1. Al2BaSn2 [P4/nmm], neutral barium vacancy, simulation box of 30 atoms: DFT-PBEsol electronic DOS in a window of about ±0.4 eV centered on the Fermi energy 0.348 states/eV per atom
2. (11-20) GdPPt surface [P-6m2], 4.1 Å thin film: DFT-r2SCAN (remark: doubtful: it includes the strain energy of another functional's geometry) surface energy σ 1.5 J/m²
3. As2AuTi6 [P31m], neutral arsenic vacancy, simulation box of 27 atoms: HSE12s+SOC electronic DOS in a window of about ±0.4 eV centered on the Fermi energy 0.708 states/eV per atom
4. (1 0 1) AlIn4Ti5 surface [P4/mmm], 8.7 Å thin film: SevenNet-l3i5 (machine-learned potential) surface energy σ 1.2 J/m²